* CuNb₂ (I4/mcm, tetragonal): DFT-r2SCAN resistivity ρ at 300 K 64.8 micro-ohm cm